{"formula": "Ti2CN (10-10) surface", "sg": "R-3m", "case": "4.4 Å slab", "xc": "PBEsol", "E_vac − E_F [eV]": 4.29}
{"formula": "CuGaI4", "sg": "C2/m", "case": "atomically thin sheet, number of layers: 3", "xc": "LDA", "E_vac − E_F [eV]": 5.11}
{"formula": "Mg2Ag", "case": "slab model of the (001) surface, ≈10-Å-thick layer", "xc": "optB88-vdW", "E_vac − E_F [eV]": 3.54}
{"formula": "WP2", "sg": "C2/m", "case": "(100) surface, 3.7 Å film", "xc": "rev-vdW-DF2", "E_vac − E_F [eV]": 4.91}
{"formula": "Hf2TiN3 (100) surface", "sg": "C2/m", "case": "13.2 Å slab", "xc": "vdW-DF-cx", "E_vac − E_F [eV]": 2.40}
{"formula": "niobium diphosphide (100) surface", "sg": "C2/m", "case": "3.9 Å slab", "xc": "rev-vdW-DF2", "E_vac − E_F [eV]": 4.42}
{"formula": "hafnium carbide", "case": "slab model of the (001) surface, ≈12-Å-thick layer", "xc": "PBEsol", "E_vac − E_F [eV]": 4.26}
{"formula": "NiZnSn8", "sg": "C222", "case": "(100) surface, 9.7 Å film", "xc": "PBEsol", "E_vac − E_F [eV]": 4.17}
{"formula": "CaPd2As2 (100) surface", "sg": "I4/mmm", "case": "4.3 Å slab", "xc": "r2SCAN", "E_vac − E_F [eV]": 4.23}
{"formula": "Co3NiCu (010) surface", "sg": "Imm2", "case": "5.3 Å slab", "xc": "PBE", "E_vac − E_F [eV]": 4.72}
{"formula": "Co", "case": "(111) film, about 10 Å thick", "xc": "r2SCAN", "remark": "doubtful: a missing or small moment may come from starting with too little spin, or none", "E_vac − E_F [eV]": 5.22}
{"formula": "tellurium (001) surface", "sg": "Pm-3m", "case": "9.6 Å slab", "xc": "r2SCAN", "E_vac − E_F [eV]": 4.48, "experiment": "Te (phase not stated): work function = 4.95 eV (listed as electronic, not thermal, work function)"}